Calculated properties

Crystal; Symmetry; Case; Theory; Calculated band gap [eV]
MgBiSbF12; P1; +3% (001) biaxial strain, out-of-plane dimension fixed; r2SCAN+D3(BJ); 3.6
half-Heusler TiRhSb; F-43m; -; HSE; 1.5